Simulation summary

PBEsol + dilute-defect thermodynamics with r2SCAN vibrations predicts that a native Si interstitial (Si_i) in MoSi2 (#139) (most favourable hollow-site position identified, excluding dumbbell configurations) (remark: not checked against measurements; may not be converged with the cell's size) has a log₁₀ of the thermal-equilibrium defect concentration per lattice site at 400 °C at exact stoichiometry of -36.1, a log10 of the equilibrium defect concentration per lattice site at 400 °C with 0.2 at.% excess Mo of -46.2 and a log10 of the equilibrium defect concentration per lattice site at 400 °C with 0.2 at.% excess Si of -28.8.